Simulation summary

a-Al2O3 (7.2 OH/nm²), O atom (bonded to H and C, and to Al of the surface) of intact adsorbed MeOH, areal coverage of 0.90 per square nanometer / PBEsol ΔSCF on r²SCAN+rVV10 geometries (remark: not checked against measurements; one small patch, and a learned potential made the glass; the surface is metastable, as it has a lower form) / core-level O 1s binding-energy shift (relative to O bonded to H and C in gaseous MeOH) 0.68 eV
bond cleavage in CHOH* yielding HCO* and H* on the Mo/N-terminated (001) facet of β-phase Mo2N / RPBE//rev-vdW-DF2 (remark: not checked against measurements; the program warned about an electronic state) / reaction energy (each species adsorbed separately) -0.95 eV
titanium diboride (TiB2) in #191, Ti vacancy hopping, diffusion of a constituent element / r2SCAN / relaxation volume (in the lowest state) -1.8 Å³ / relaxation volume (at the transition state) 4.3 Å³
gas-phase dissociative electron attachment e⁻ + MoO2(NMe2)2 → MoO(NMe2)2⁻ + O / B2GP-PLYP-D3(BJ)//ωB97X-D3(BJ) (remark: not checked against measurements) / thermochemical threshold energy at 0 K 6.42 eV
elementary step CH3O* + * → CH3* + O* on tetragonal MoSi2(112) with Si termination / harmonic transition-state theory on RPBE//rev-vdW-DF2 / log10 of the forward rate constant in s⁻¹ (200 °C) -7.6 / log10 of the forward rate constant in s⁻¹ (300 °C) -3.8 / log10 of the forward rate constant in s⁻¹ (400 °C) -1.1 / log10 of the backward rate constant in s⁻¹ (300 °C, per site at unit coverages) -10.7
the gas-phase abstraction MoO2I2 + CH3 → MoO2I + CH3I / ωB97M-V//ωB97X-D3(BJ) (remark: this method missed its lab check on activation energies; the saddle lies below the separated products; part of the path wasn't followed, so the barrier may be higher) / transition-state enthalpy at 298 K (relative to the separated reactants, doublet path) 24.7 kJ/mol
an isolated pair of neutral V and Rb atoms, lowest electronic state found / scalar-relativistic r²SCAN / energy of the next electron configuration found above the lowest (0.7 Å apart) 0.04 eV / energy of the next electron configuration found above the lowest (0.8 Å apart) 0.10 eV / energy of the next electron configuration found above the lowest (0.9 Å apart) 0.54 eV / energy of the next electron configuration found above the lowest (1 Å apart) 0.50 eV / energy of the next electron configuration found above the lowest (1.1 Å apart) 0.77 eV / energy of the next electron configuration found above the lowest (1.6 Å apart) 0.79 eV
amorphous phase of InGaZnO4 (3 K/ps quench), In atom (bonded to 6 O; 3.77 Å from the defect) at an O vacancy holding one H (charge -1; as H on metal; the missing O was bonded to 1 Ga and 2 Zn; nearest metals Ga at 1.8 Å, Zn at 2.0 Å, Zn at 2.7 Å, Ga at 3.0 Å and Ga at 3.3 Å) / HSE06 on r²SCAN geometries (remark: such values missed their lab check, which had only other elements; a learned potential made the glass; metals trap two of the electrons, and in HSE06 such forms are almost never as stable as charge +1; includes a lasting rearrangement of the glass; the sign means little, as η is near 1) / quadrupole coupling C_Q of ¹¹⁵In -124 MHz
Cl2 on the 2×1 reconstructed Si(100) surface terminated by one F per dimer atom, coverage 0.85 per nm², reacted: split into 2 × Cl (on Si), 1 Cl-Cl bond opened / HSE06-D3//r²SCAN+rVV10 (remark: not checked against measurements; other products may be lower) / reactive adsorption energy from the gas (negative if exothermic) -3.72 eV
Lu-substituted AlN in the layered hexagonal phase, kept flat, with Lu at 16.7% cation-site occupancy, +2% biaxial strain relative to the wurtzite phase's (0001) plane, one Al40Lu8N48 SQS cell / PBEsol (remark: not checked against measurements) / energy relative to the wurtzite film 212.2 meV per formula unit
initially bare Cu(110), after adsorbing 1.4 O per nm², reaction 1/2 O2(g) → O(surface), 0.72 nm² cell / rev-vdW-DF2//r²SCAN+rVV10 (remark: r2SCAN+rVV10 missed its lab check) / mean reaction energy (from zero up to this coverage) -1.65 eV
surface step RuHF4* + H* ⟶ RuF4* + H2* on RuAl(100) terminated by Al / harmonic transition-state theory on RPBE//rev-vdW-DF2 / log10 of the forward rate constant in s⁻¹ (200 °C, per site at unit coverages) -8.3 / log10 of the forward rate constant in s⁻¹ (300 °C, per site at unit coverages) -4.6 / log10 of the forward rate constant in s⁻¹ (400 °C, per site at unit coverages) -2.0 / log10 of the backward rate constant in s⁻¹ (300 °C, per site at unit coverages) -7.2
F⁻ + Ni channel in DEA to gaseous NiF / CCSD(T)//ωB97X-D3(BJ) (remark: not checked against measurements) / thermochemical threshold energy at 0 K 1.13 eV
amorphous HfO2 with a surface OH density of 6.7 nm⁻², band of the bend of OH bonded to Hf (mixed with the bend of OH bonded to two Hf; the lower in wavenumber of 2 such; one mode per cell), 1.2 nm² surface cell / rev-vdW-DF2 (remark: such values missed their lab check in r2SCAN+rVV10; one small patch, and a learned potential made the glass) / harmonic wavenumber 521 cm-1
Gd-doped wurtzite GaN with Gd on 33.3% of cation sites, film orientation (0001), +2% biaxial strain, single quasi-random Ga32Gd16N48 supercell, mono-domain / PBEsol (remark: the same calculation in r2SCAN+rVV10 missed its lab check) / piezoelectric constant d33,f of a clamped film (along its normal) 10.19 pm/V
SiGe (F-43m) with Al replacing 1.56% of the Ge atoms (3.7×10²⁰ cm⁻³), atomically ordered alloy, neutral dopants on a regular lattice, r2SCAN cell of the dopant-free crystal, SOC off / LAK on r²SCAN geometries (remark: the same calculation in HSE06 missed its lab check) / calculated change in the band gap on doping (between the host-like band edges) -0.037 eV